Computed values

rev-vdW-DF2 predicts that Si-terminated MnP-type RhSi(011) with one Si atom replaced by Sc at a depth of 4.2 Å (axis convention b < a < c) has a height of Sc above the clean surface's top atoms of -4.20 Å, a displacement of Sc from the lattice site of 0.15 Å, a distance from Sc to the nearest Rh of 2.53 Å, a distance from Sc to the nearest Si of 2.80 Å, a Bader charge of Sc of 1.41 e and a largest displacement of a host atom of 0.34 Å.